crystal & space group & system & theory & remark & result \\
\hline
ZrSiTe & P4/nmm, no. 129 & - & r2SCAN with spin–orbit coupling & The undoped crystal's own electrons and holes change the coefficient by 10 μV/K or more up to 10²¹ per cm³ at 300 K, up to 10²¹ at 600 K and up to 10²¹ at 900 K, and the second set's often at heavier doping and lower temperature too. Those values, of which some even have their sign reversed, hang on the overlap, and on giving electrons and holes the same relaxation time. r2SCAN can close a real gap. HSE06 gives these bands no gap & intrinsic S at T = 300 K (DOS scattering model) 4 uV/K; intrinsic S at T = 600 K (DOS scattering model) 8 uV/K; intrinsic S at T = 900 K (DOS scattering model) 10 uV/K \\
Na2CrF4 & P21/c & - & r2SCAN+U & - & root-mean-square displacement of Na along one axis at 298 K 0.124 Å; root-mean-square displacement of Cr along one axis at 298 K 0.097 Å; root-mean-square displacement of F along one axis at 298 K 0.121 Å \\
Sn7Ru3 & Im-3m, no. 229 & at 600 K & r2SCAN & metallic, and in good metals electrons carry most of the heat; the lattice part leaves out scattering by electrons, so may be too high & lattice heat conductivity 1.9 W m⁻¹ K⁻¹; isotopically pure lattice thermal conductivity 1.9 W m⁻¹ K⁻¹; phonon thermal conductivity for a grain size of 100 nm 1.5 W m⁻¹ K⁻¹; lattice thermal diffusivity α_L 0.94 mm²/s; constant-volume heat capacity 1.98 MJ/(m³ K); heat-capacity-weighted relative anharmonic linewidth (% of phonon frequency) 3.4 \\
Zr7Sr2O16 & R-3, no. 148 & at 300 K & r2SCAN & - & 100 × F_cubic/F_harmonic at classical thermal displacements 13; four-phonon percentage of the total scattering rate of heat-carrying phonons 3; tunnelling contribution as a percentage of thermal conductivity 12 \\